DFT results

compound  space group  case  theory  remark  result
orthorhombic Pt4NiLa  Cmmm  -  DFT-PBE  -  electronic density of states near the Fermi level (within about 0.4 eV) 0.846 states/eV per atom; enthalpy of mixing ΔH_mix from the P6/mmm end members LaNi5 and LaPt5 -39.86 meV atom⁻¹
tetragonal InSc3YN5  I4mm  -  DFT-PBEsol  without LO-TO splitting  top zone-centre optical mode 642 cm-1
hexagonal InAlO3(10-10) surface  P63/mmc  11.4 Å slab  DFT (r2SCAN)  -  E_vac − E_CBM 3.87 eV
trigonal Ga3InS4  P3m1  neutral missing sulfur atom (VS) (site 3 of 4), 32-atom cell, μ_i = μ_i(pure element)  PBE+D3(BJ)  -  formation enthalpy 3.23 eV
orthorhombic ZnHgCdS3(010) surface  Imm2  5.9 Å slab  PBE0@PBE  -  calculated band gap 3.12 eV
trigonal MgAgY  P31m  neutral missing magnesium atom (VMg) (9-fold site), 27 atoms per supercell  rev-vdW-DF2  -  electronic density of states near the Fermi level (within about 0.4 eV) 0.884 states/eV per atom
orthorhombic Hg2K(110) surface  Imma  8.6 Å slab  DFT (LDA)  doubtful: it includes the strain energy of another functional's geometry  surface energy per unit area 0.41 J m-2
lithium niobate  -  (0001) slab, roughly 9 Å in thickness, outermost Li sites occupied by K  DFT (LDA)  -  E_vac − E_CBM 0.47 eV
rhombohedral ZnHgSeTe  R3m  substitutional silver impurity at the zinc site (AgZn), 1 of 7 replaced  DFT-PBE  doubtful  net magnetic moment of the simulation cell (spin only) 0.000 Bohr magnetons; highest spin magnetic moment among all atomic sites 0.000 Bohr magnetons
rhombohedral VGaC2(11-20) surface  R3m  4.9 Å slab  DFT-PBEsol  -  vacuum work function 4.12 eV
SnGe2N4  Imma  neutral Sn-on-Ge antisite (6-fold site), 28-atom cell  hybrid DFT (HSE06)  -  calculated width of the largest electronic gap close to E_F 1.859 eV; calculated electronic gap between occupied and empty levels 1.859 eV
α-diplatinum silicide  -  neutral missing platinum atom (VPt), 24 atoms per supercell  DFT-PBEsol  -  average displacement of first-nearest-neighbor atoms away from the defect site -0.043 angstrom; maximum host-atom displacement 0.079 angstrom